Computed values

SnGeSi2O8 (space group Cmm2), ε_biax = -2% in the (001) plane
functional: LAK
atomic volume: 9.0 Å³/atom

intermetallic Fe2CoPt (space group Amm2)
functional: MACE-MPA-0 (machine-learned potential)
atomic volume: 12.9 Å³/atom

LiNaIn2Se4 (space group I-4)
functional: MACE-MPA-0+D3(BJ) (machine-learned potential)
atomic volume: 27.8 Å³/atom

intermetallic RuCoGa2 (space group P4/mmm)
functional: LDA
atomic volume: 12.2 Å³/atom